{"formula": "NiTi", "sg": "P31m", "case": "+1% uniaxial strain along [0001]", "xc": "PBEsol", "mean density of states in a window of roughly ±0.4 eV centred on EF [states/eV per atom]": 1.161, "maximum local spin moment [μ_B]": 0.000, "E_strained − E_unstrained [meV/atom]": 0.193, "σ_uniaxial (tensile > 0) [GPa]": 0.848}
{"formula": "ordered NaHgGe0.5Sn0.5", "sg": "P-6m2", "xc": "SevenNet-l3i5 (machine-learned potential)", "remark": "doubtful: it relaxed to a cell whose proportions differ from the given one's by over 8%", "volume per atom [Å³/atom]": 24}
{"formula": "MgIr2Ga2", "sg": "P4/mbm", "case": "pressure: 3 GPa", "xc": "HSE06", "mean density of states in a window of roughly ±0.2 eV centred on EF [states/eV per atom]": 0.193}
{"formula": "Bi2Te3", "sg": "P-3m1", "case": "biaxially strained by +2% in the (0001) plane", "xc": "PBEsol+D3(BJ)", "conduction-band effective mass [m0]": 0.11, "measured": "unstrained Bi2Te3 (tetradymite, R-3m): electron mass = 0.58 m_e (density-of-states)"}
{"formula": "SrH2F4", "sg": "Fddd", "xc": "PBEsol", "remark": "doubtful: two programs disagree under PBEsol", "softest optical mode frequency at q = 0 (negative if unstable) [cm^-1]": 53.06}
{"formula": "H8Mn3P2O12", "sg": "P2_1/c", "xc": "r²SCAN", "remark": "not the ground state", "softest optical mode frequency at q = 0 (negative if unstable) [cm^-1]": 71.91}
{"formula": "SiSe2", "sg": "P2_1/c", "case": "-3% [010] uniaxial strain, lateral dimensions fixed", "xc": "PBE0-1/3", "computed smallest direct gap [eV]": 4.409}
{"formula": "Sc3RuRh2Ga3", "sg": "P-62m", "xc": "PBEsol", "volume per atom [Å³/atom]": 16}
{"formula": "CsCl-type CoSi", "case": "biaxially strained by -4.5% in the (001) plane", "xc": "LDA", "total magnetic moment per atom [μ_B/atom]": 0.1}
{"formula": "YPtNi3Pd", "sg": "Imma", "xc": "SevenNet-0 (machine-learned potential)", "volume per atom [Å³/atom]": 15}
{"formula": "CsAuBr2I", "sg": "I4/mmm", "xc": "PBEsol", "formation enthalpy [eV atom⁻¹]": -1.0}
{"formula": "Cu5Ni3", "sg": "Cmmm", "xc": "PBEsol", "computed VBM–CBM gap [eV]": 0.0}
{"formula": "TaMoCN", "sg": "P3m1", "case": "P3m1 ordering, 19% unlike pairs", "xc": "PBEsol", "formation enthalpy [eV atom⁻¹]": -0.6}
{"formula": "Nb7Ge", "sg": "Pm-3", "xc": "r²SCAN", "B0 [GPa]": 178}
{"formula": "ordered SrHf0.5Ti0.5Se3", "sg": "P4mm", "case": "pressure: 1.5 GPa", "xc": "r²SCAN", "mean density of states in a window of roughly ±0.2 eV centred on EF [states/eV per atom]": 0.132}
{"formula": "C5H4N2O2", "sg": "P2_1/m", "case": "pressure: 2 GPa", "xc": "rVV10", "softest optical mode frequency at q = 0 (negative if unstable) [cm^-1]": 54.38}